Computed values

Crystal; Space group; System; Method; Remark; Result
RhAg7; Fm-3m; neutral Ag vacancy (next to 12 Ag), 32-atom cell; TASK; -; density of states within about 0.4 eV of the Fermi energy 0.383 states/eV per atom
Ba3NbFe2O9; P-3m1, #164; neutral V_Ba (site 1 of 2), 30-atom cell; GGA-PBEsol; doubtful: the average over energy may be far from the value at the Fermi level itself, and can even change the other way; "density of states within about 0.4 eV of the Fermi energy 0.223 states/eV per atom; spin polarization near E_F -5.87 %"
TiAl2; I4_1/amd, #141; Sb_Al (next to 8 Al and 4 Ti), 1 in 16; r²SCAN; -; density of states within about 0.4 eV of the Fermi energy 0.478 states/eV per atom
Hf2NbTe6; C2/m, #12; -; r2SCAN+rVV10; -; density of states within about 0.4 eV of the Fermi energy 0.463 states/eV per atom
NbMo2CrN4; P3m1; -; GAM; -; density of states within about 0.4 eV of the Fermi energy 0.558 states/eV per atom
NbW3Se6Te2; Pm; -; LDA; -; density of states within about 0.4 eV of the Fermi energy 0.314 states/eV per atom
Zr5Pb3Sn; P6_3/mcm, #193; In_Sn, 1 in 4; GGA-PBEsol; -; density of states within about 0.4 eV of the Fermi energy 0.625 states/eV per atom
ZrTi3Pt4Si4; Pm, #6; Mg_Ti (site 1 of 3), 1 in 6; HSE; -; density of states within about 0.4 eV of the Fermi energy 0.300 states/eV per atom
Pd12CuSn3; P4/mmm, #123; neutral V_Pd (site 3 of 5), 32-atom cell; r2SCAN+SOC; -; density of states within about 0.4 eV of the Fermi energy 0.632 states/eV per atom
La4Ni3Sb8; P-4m2, #115; neutral V_La (13-fold site), 30-atom cell; HSE; -; density of states within about 0.4 eV of the Fermi energy 0.403 states/eV per atom
Sc8P3Te3S; R-3m; neutral Te-on-Sc antisite (5-fold site), 30-atom cell; rev-vdW-DF2; -; density of states within about 0.4 eV of the Fermi energy 0.455 states/eV per atom
Sr8Pd5Au; I-4, #82; Ba_Sr (next to 1 Au and 2 Pd), 1 in 16; GGA-PBEsol; -; density of states within about 0.4 eV of the Fermi energy 0.469 states/eV per atom
Nb2MoWSe8; Pm; -; HSE06+D3(BJ); -; density of states within about 0.4 eV of the Fermi energy 0.301 states/eV per atom
SrIrNiZn; R3m, #160; neutral Ni_i, 32-atom cell; HSEsol; -; density of states within about 0.4 eV of the Fermi energy 0.390 states/eV per atom
Ca3Ir4Si4; I-42m, #121; Cu_Ir, 1 in 12; r²SCAN; -; density of states within about 0.4 eV of the Fermi energy 0.319 states/eV per atom
BaZn2Bi2; I4/mmm; -; optB88-vdW; -; density of states within about 0.4 eV of the Fermi energy 0.287 states/eV per atom
Ge3BiGaTe6; Cm, #8; neutral V_Ge (site 1 of 3), 33-atom cell; r2SCAN+rVV10; -; density of states within about 0.4 eV of the Fermi energy 0.393 states/eV per atom
FeRh2Co; I-4m2, #119; neutral V_Rh (site 2 of 2), 32-atom cell; HSE; -; "density of states within about 0.4 eV of the Fermi energy 0.501 states/eV per atom; spin polarization near E_F -51.40 %; total magnetic moment per cell 54.25 Bohr magnetons; largest single-site spin moment (m_max) 3.470 Bohr magnetons"
Mg11YCu; C2/m, #12; Li_Mg (next to 1 Cu, 9 Mg and 2 Y), 9.09% Li; HSE; -; density of states within about 0.4 eV of the Fermi energy 0.433 states/eV per atom
BaAu2Bi4; P42/mnm; -; GGA-PBEsol; -; "density of states within about 0.4 eV of the Fermi energy 0.459 states/eV per atom; Voigt–Reuss–Hill shear modulus 12.84 GPa; polycrystalline Young's modulus (Hill) 35.97 GPa; elastic stiffness c11 73.22 GPa; elastic stiffness c12 57.19 GPa; elastic stiffness c13 51.62 GPa"
AuNiBi; F-43m, #216; neutral V_Bi, 24-atom cell; LAK; -; density of states within about 0.4 eV of the Fermi energy 0.613 states/eV per atom
BaPt4Al6; P-6m2, #187; -; r²SCAN; -; density of states within about 0.4 eV of the Fermi energy 0.338 states/eV per atom
A15 niobium-germanium; -; Ni_Ge, 1 in 8; HSE; -; density of states within about 0.4 eV of the Fermi energy 0.838 states/eV per atom
Pt5AgSi; P4/mmm, #123; As_Si, 1 in 4; GGA-PBEsol; -; density of states within about 0.4 eV of the Fermi energy 0.725 states/eV per atom
WAl5; P6_322, #182; Re_W, 1 in 6; GGA-PBEsol; -; density of states within about 0.4 eV of the Fermi energy 0.202 states/eV per atom
Mg2YAu; F-43m, #216; neutral V_Y, 32-atom cell; GGA-PBEsol; -; density of states within about 0.4 eV of the Fermi energy 0.600 states/eV per atom
Ti9Ge2Te16; C2/m, #12; middle pair; rVV10; -; "density of states within about 0.4 eV of the Fermi energy 0.595 states/eV per atom; defect–defect interaction energy (negative if attractive) 0.045 eV"
VRh6Al; P4/mmm, #123; neutral H_i, 32-atom cell; rMS-RPBEl; -; density of states within about 0.4 eV of the Fermi energy 0.722 states/eV per atom
La2Ag2Sn3; P2_1/m, #11; neutral V_La (12-fold site), 28-atom cell; GGA-PBEsol; -; density of states within about 0.4 eV of the Fermi energy 0.388 states/eV per atom
NbWAlC; P-3m1; -; HISS+SOC; -; density of states within about 0.4 eV of the Fermi energy 0.325 states/eV per atom
ZnWF6; R-3, #148; neutral V_Zn, 32-atom cell; LDA+U; -; density of states within about 0.4 eV of the Fermi energy 0.961 states/eV per atom
CaPt4Si2; P4_2/mnm, #136; neutral V_Pt, 28-atom cell; OFR2; -; density of states within about 0.4 eV of the Fermi energy 0.400 states/eV per atom